amorphous InGaZnO4 of low density (5.53 g/cm³), In atom (with a share of the trapped electrons; neighbours O at 2.14, 2.16 and 2.18 Å; nearest metal Zn at 2.54 Å; 2.04 Å from the defect) at an O vacancy holding one H (charge -1; as H on metal; the missing O was bonded to 2 In, 1 Ga and 1 Zn; nearest metals Zn at 1.6 Å, In at 2.0 Å, In at 2.7 Å, Ga at 3.3 Å and Zn at 3.4 Å) | r²SCAN ΔSCF (remark: not checked against measurements; a learned potential made the glass; metals trap two of the electrons, and in HSE06 such forms are almost never as stable as charge +1; includes a lasting rearrangement of the glass; without the cell's charged background, about 0.2 eV higher per unit of positive charge) | ΔBE(In 3d) relative to the In mean in the defect-free film -0.34 eV